Sc2AlInN4 (No. 6) by PET-OMAD-S (machine-learned potential) → Voigt–Reuss–Hill shear modulus 49.70 GPa, Young's modulus (Voigt–Reuss–Hill average) 134.0 GPa, largest normal-mode wavenumber at the simulation cell's Brillouin-zone center 650.8 cm-1, ΔE_mix vs. Pmc21 ScInN2 and Pmc21 ScAlN2 39.13 meV per atom, ν (Hill average) 0.348, speed of sound (longitudinal, polycrystalline) 6.923 km s⁻¹